DFT results

| Compound | Space group | System | Theory | Median MFP of heat-carrying phonons [nm] | Median vg of heat-carrying phonons [km/s] | Median heat-carrier lifetime [ps] |
|---|---|---|---|---|---|---|
| MgVO3 | Cmcm | at 600 K | r2SCAN+U | 20 | 3.8 | 4.9 |
| Ba2SrBi2 | Cmc21 | at 300 K | r2SCAN+rVV10 | 18 | 1.3 | 11 |
| Cu2SnSe2S | Cmc2_1 | at 300 K | DFT-r2SCAN | 250 | 2.1 | 93 |
| HfFeRhAl | F-43m | at 600 K | DFT-r2SCAN | 54 | 3.0 | 15 |
| catamarcaite Cu6GeWS8 | - | at 300 K | DFT-r2SCAN | 160 | 2.2 | 70 |
| Zr3Ni4Bi2Sb2 | I-42m | at 300 K | DFT-r2SCAN | 84 | 2.4 | 33 |
| Nb6Co7 μ phase | - | at 300 K | DFT-r2SCAN | 32 | 2.5 | 12 |
| SrRuO3 | C2/m | at 600 K | DFT-r2SCAN | 14 | 3.3 | 4.1 |
| Tl2Au4S3 | Pmmn | at 300 K | DFT-r2SCAN | 3.7 | 0.94 | 3.9 |
| YAgSe2 | P2_12_12_1 | at 300 K | DFT-r2SCAN | 23 | 1.8 | 14 |
| HfS2 | R-3m | at 600 K | r2SCAN+rVV10 | 36 | 3.2 | 11 |
| perovskite GdMnO3 | - | at 600 K | r2SCAN+U | 15 | 2.7 | 4.5 |